First-principles data

Formula; System; Theory; Remark; Result
Rh_Mo in free-standing monolayer 2H-MoSe2; -; r2SCAN+rVV10 with spin–orbit coupling; such values missed their lab check; "(1-/0) defect level above the top of the valence band 1.27 eV; (1-/0) defect level below the bottom of the conduction band 0.19 eV; charge-state transition energy E(0/-1) on the absolute vacuum scale -4.21 eV; (2-/1-) defect level above the top of the valence band 1.99 eV; (2-/1-) defect level below the bottom of the conduction band -0.52 eV; charge-state transition energy E(-1/-2) on the absolute vacuum scale -3.50 eV"
monoclinic hafnium oxide; carbon substitutional on oxygen next to a hydrogen interstitial (C_O–H_i), O site in a shell of 3 Hf, mean radius 2.08 Å, charge states +2 and +1 with net moments of 1 μB and 0 μB respectively; r2SCAN + one-dimensional multiphonon theory with HSE06 coupling; "it has rearranged away from the named sites; one charge is never the lowest (negative U); the host also self-traps holes; such values missed their lab check badly, and real capture can be far faster"; hole trapping cross-section at 300 K, direct multiphonon mechanism, trap charge +1 before capture 2.9e-19 cm²
the aqueous cleavage of the Si-N bond of SiF3-NHSiH3 (a cluster model of silicon nitride) by NH3; 3 further explicit waters, etchant at 1 mol/L, associative path; r2SCAN-D4/SMD//B3LYP-D4; this method missed its lab check; "Gibbs free energy of association of the separated reactants into the reactant complex at 25 °C 35.1 kJ/mol; free energy of intermediate 1 (adduct) at 25 °C with respect to the separated reactants -39.6 kJ/mol; Gibbs free energy of the second transition state (H transfer) relative to the separated reactants at 25 °C -7.9 kJ/mol; Gibbs free energy of the second intermediate (adduct) relative to the separated reactants at 25 °C -23.2 kJ/mol; free energy of the Si–N bond-forming transition state TS3 relative to the isolated reactants at 25 °C 13.5 kJ/mol; Int3 adduct free energy vs. free reactants (25 °C) -40.4 kJ/mol"
bare W(110); ordered monolayer of the carboxylic acid C3H6O2 (R-COOH → RCOO* + ½ H2, R = ethyl), 4.72 molecules per nm², 1 per cell; optB88-vdW on rev-vdW-DF2 geometries; "this kind of calculation missed its lab check; such changes were mostly too negative; noisy by about 0.05 eV"; work function change upon coating -2.09 eV
AlClI(ads) → AlCl(ads) + I(ads) on NiAl(110) with mixed Al/Ni termination; -; harmonic transition-state theory on r2SCAN+rVV10//rev-vdW-DF2; the same calculation in rev-vdW-DF2 missed its lab check on barriers; "base-10 logarithm of the forward reaction rate constant in s⁻¹ at 200 °C 11.0; base-10 logarithm of the forward reaction rate constant in s⁻¹ at 300 °C 11.3; base-10 logarithm of the forward reaction rate constant in s⁻¹ at 400 °C 11.6; lg(k_rev/s⁻¹) at 300 °C, site-normalised, unit coverages 8.9"
gaseous SnCl3Br⁻; doublet, anion of: bromotrichlorotin; ωB97X-D3(BJ); -; "zero-point energy E_ZP 0.092 eV; lowest harmonic vibrational frequency 42 cm-1; ω_max (harmonic) 330 cm-1"
amorphous Ga-Zn-O with Ga:Zn = 1:1; "Zn atom (neighbours O at 1.87, 1.89 and 2.02 Å; H at 1.90 Å; nearest metal Zn at 2.74 Å; 1.9 Å from the defect) at interstitial H (charge 0; as H on metal; nearest metals Zn at 1.8 Å, Zn at 1.9 Å, Zn at 2.2 Å, Zn at 2.6 Å and Zn at 2.8 Å)"; HSE06 on r2SCAN geometries; "a learned potential made the glass; the structure isn't a minimum in HSE06; the isotropic part lacks core polarization; this form is never the stable one in HSE06"; "a_iso(⁶⁷Zn) -48.1 MHz; ⁶⁷Zn hyperfine tensor eigenvalue closest to zero -37.3 MHz; ⁶⁷Zn hyperfine coupling A_yy (intermediate-magnitude principal value) -48.1 MHz; principal ⁶⁷Zn hyperfine coupling constant of largest magnitude -58.8 MHz"
layered hexagonal (held flat) GaN with Sc on 33.3% of the cation sites, with the dopants filling whole columns along c; stress-free, Ga32Sc16N48 cell; r2SCAN meta-GGA; -; "lattice parameter a 3.457 Å; c 4.554 Å"
aqueous oxidation of the Si-C bond of SiF3-CH3 (a cluster model of a low-k organosilicate) by H2O2 with F⁻; microsolvated by 3 additional waters, 1 M etchant with its components preassociated, oxidation via a stepwise route; LC-ωPBE-D3(BJ)/SMD//B3LYP-D4; this method missed its lab check; "Gibbs free energy of association of the separated reactants into the reactant complex at 25 °C 28.5 kJ/mol; relative Gibbs energy of TS1 (Si-O bond forming and H transfer, 25 °C, separated reactants taken as zero) 38.3 kJ/mol; ΔG of the adduct intermediate with respect to the separate reactants at 25 °C 26.9 kJ/mol; Gibbs energy of the second transition state relative to the separated reactants (Si-O forms, C-O forms, Si-C breaks, O-O breaks and H transfer, 25 °C) 154.4 kJ/mol; ΔG of the product complex vs. separated reactants (25 °C) -348.7 kJ/mol"
aqueous oxidation of the Si-Si bond of Si(OH)3-SiH3 (a cluster model of silicon) by peracetic acid with HF; microsolvated by 3 additional waters, 1 M etchant with its components preassociated, oxidation via a stepwise route; r2SCAN-D4/SMD//B3LYP-D4; "this method missed its lab check; the change with temperature is unreliable"; log10 of the per-bond transition state theory rate in s⁻¹ at 80 °C with 1 M preformed etchant complex 2.8
rutile TiO2 with 1 La for Ti and 1 Sb for Ti in 8 formula units; lowest arrangement found, stress-free, space group C2, the ideal rutile cell's axes a ≤ b, single domain at 0 K and fixed strain; DFT (PBEsol); "the same calculation in r2SCAN+rVV10 missed its lab check; the rutile cell is partly reconstructed; functionals give different forms of the rutile cell; the cell is polar, so this may be a frozen ferroelectric's response; undoped rutile TiO2 comes out much too soft"; "smallest principal component of the static permittivity tensor 20.6; middle eigenvalue of the static dielectric tensor 38.4; highest principal value of the static permittivity tensor 51.1"
gaseous SiCl2(NH2)⁺; singlet, cation of: amidodichlorosilicon; ωB97X-D3(BJ); -; "net atomic charge of silicon in the Hirshfeld scheme 0.66 e; Hirshfeld partial charge on each chlorine atom 0.10 e; sum of Hirshfeld atomic charges in the amido ligand 0.14 e"
InGaZnO4 (amorphous, quench rate = 3 K/ps); O atom (bonded to 2 Ga and 2 Zn at 1.87 to 2.13 Å), melt-quench model no. 2, without defects; r2SCAN meta-GGA; "such values missed their lab check; a learned potential made the glass"; "NQCC C_Q for ¹⁷O -2.96 MHz; asymmetry parameter η of the electric field gradient tensor 0.17"
organosilicate glass (SiCOH) with two methyl groups to three Si (modelled as Si27C18O45H54); one Kr atom; r2SCAN+rVV10; "not checked against measurements; the glass is a bond-switching model"; "dissolution energy at the most favourable site (referenced to the free gas, negative for binding, 5-cell median) -0.24 eV; energy of solution from the free gas into the most stable site, zero-point energy included (negative if bound, median of 5 simulation cells) -0.23 eV"
NH2/NH-terminated amorphous Si3N4 (4.3 NH2/nm², 4.3 NH/nm²); inhibitor layer of acetic acid (bound by AcOH + NH2* → C2H3O2* + NH3), slab cell with a surface area of 1.16 nm²; ωB97M-V//r2SCAN+rVV10; "r2SCAN+rVV10 missed its lab check on layers' densities and losses; one patch of a glass that a learned potential made; the slab has a lower form"; areal density at saturation (limit: no sites left, or further molecules bound more than 0.6 eV less strongly than the first) 4.3 molecules per nm²
the intermediate in the aqueous cleavage of the Ge-O bond of GeH2(SiH3)-OH (a cluster model of SiGe) by H2O2 (keeping its O-O bond); "3 further explicit waters, etchant at 1 mol/L, associative path; at this point: adduct"; ωB97M-V/SMD//B3LYP-D4; -; "WBI(Ge–O_leaving) 0.47; intrinsic atomic orbital partial charge on the central germanium atom 0.63 e; leaving-oxygen IAO charge -0.90 e"